Calculated properties

- Al₃PAsSb(112̄0) surface in P3m1, No. 156, 4.1 Å film: HSE06+D3(BJ) computed smallest direct gap 2.647 eV
- brannerite-type CdV₂O₆: GGA-PBEsol computed smallest direct gap 2.259 eV
- delafossite YCuO2 in R-3m, (11-20) surface, 7.0 Å film: HSE computed smallest direct gap 3.401 eV
- Bi₃SbSe₃Te₃ in Pm, No. 6, freestanding sheet, 2 layers: PBE0@PBE computed smallest direct gap 1.438 eV